DFT results

ωB97M-V with measured sublimation enthalpies run on the reaction RhH(PF3)4(g) + 1/8 (CH3)3CNH2(g) → Rh(s) + 4 PF3(g) + 1/2 CH4(g) + 1/8 NH3(g) (remark: this method missed its lab check) finished: reaction enthalpy at 298 K = 1.18 eV
RPBE run on aluminum nitride (AlN) (P63mc, hexagonal), wurtzite, under hydrostatic tensile stress finished: mean stress σ_m in hydrostatic tension at 12% mean normal strain = 31.6 GPa, mean stress σ_m in hydrostatic tension at 13% mean normal strain = 32.0 GPa
RPBE + dilute-defect thermodynamics run on Al5 Mo1 (R-3c, rhombohedral), point defect Al_{Mo} (remark: not checked against measurements) finished: apparent defect formation energy at 300 °C, stoichiometric composition = 0.78 eV, apparent defect formation energy at 300 °C, 0.2 at.% excess Al = 0.00 eV, apparent defect formation energy at 300 °C, 0.2 at.% excess Mo = 2.98 eV
r²SCAN-D4/SMD//B3LYP-D4 with 12 explicit outer waters run on the aqueous equilibrium [B(HO2)(OH)3]⁻ + H2O2 ⇌ [B(HO2)2(OH)2]⁻ + H2O, ligand, in any protonation state: peroxide (remark: not checked against measurements, and ωB97M-V/SMD's mean absolute error on binding constants is 1.8 log units) finished: logarithmic equilibrium constant log K at 25 °C = 3.4
optB88-vdW//rev-vdW-DF2 run on H-transfer step from adsorbed CH3NC(CH3)O to the Ru(10-11) surface, CH3NC(CH3)O* → CH3NC(CH2)O* + H* (remark: the same calculation in rev-vdW-DF2 missed its lab check) finished: activation energy from the adsorbed reactant = 0.62 eV
transition-state theory on optB88-vdW//r²SCAN+rVV10 run on a-SiO2 slab with 4.1 surface OH per nm², reaction SiMe(NMe2)3 → SiC7H21N3(H)* (in which the surface's O-H bond parts, with what it took from the surface in brackets; SiMe(NMe2)3 = tris(dimethylamino)(methyl)silane), cell footprint 1.45 nm², gas pressure set to 10 Pa (remark: r2SCAN+rVV10 missed its lab check on sticking probabilities; one patch of a glass that a learned potential made; the reference surface relaxed to a lower form; the slab has a lower form) finished: log10 of the reverse rate constant in s⁻¹ at 250 °C = 9.2
PBEsol run on anatase TiO2 with 1 W for Ti and 2 N for O in 8 formula units, lowest arrangement found, stress-free, space group Cm, the ideal anatase cell's axes a ≤ b (remark: the same calculation in PBEsol on the r2SCAN+rVV10 structure missed its lab check) finished: ion-clamped dielectric constant in the a direction = 7.05, electronic dielectric constant ε_∞ along b = 7.60, c-axis electronic dielectric constant = 6.65
r²SCAN+rVV10 run on a free-standing (001) film of 6 cation layers cut from antipolar orthorhombic (Pbca) HfO2, indexed on a 10.0 × 5.2 × 5.0 Å cell, at +1.5% biaxial strain, bare (remark: not checked against measurements) finished: surface energy per unit area (mean of both faces, relative to the equally strained crystal) = 2.20 J/m^2, excess energy over the strain-free bulk monoclinic polymorph (P21/c) = 661.1 meV per cation, energy of the equally strained parent crystal relative to the unstrained bulk monoclinic (P21/c) phase = 47.6 meV per cation, absolute difference in E_vac between the top and bottom surfaces = 0.00 eV
TASK on r²SCAN+rVV10 geometries run on Ta-doped 2H-MoTe2 (P63/mmc) with 3.12% of Mo sites substituted (4.1×10²⁰ cm⁻³), bulk layered host at its undoped r2SCAN+rVV10 lattice constants, regularly spaced neutral dopants, without spin-orbit effects (remark: not checked against measurements; the sampled k-points may miss some valleys) finished: E_VBM − E_F = 0.079 eV, depth of the Fermi level below the CBM = 1.140 eV
PBEsol on r²SCAN+rVV10 geometries run on magnesium substituting for aluminum at the 180-degree domain wall on (21-30) in wurtzite AlN, wall: IDB*, kink spacing: 2½ cells, step: motion of these kinks, biaxial strain normal to polar axis: +2%, defect charge: -1, wall area per defect: 82 Å² (remark: not checked against measurements; uncorrected for its images' field, which can attract the wall) finished: E_bind (defect–wall, positive when attractive) = 0.102 eV, absolute difference in defect energy between the two domains = 0.000 eV
B3LYP-D4/C-PCM run on intermediate in the aqueous cleavage of the Si-F bond of Si(SiH3)3-F (a cluster model of silicon after a halogen's etch) by OH⁻, 3 further explicit waters, etchant at 1 mol/L, associative path; at this point: adduct finished: silicon–fluorine separation along the bond to the leaving group = 1.844 Å, new Si–O bond length = 1.866 Å, angle of the new bond relative to the bond to the leaving group = 177 degrees
HISS run on an O vacancy in amorphous In-Ga-Zn oxide (In:Ga:Zn = 1:2:1), mean over sites (remark: a learned potential made the glass; leaves out levels buried in the valence band, so may be too shallow) finished: E_d − E_C (filled KS defect level), q = 0 = -2.35 eV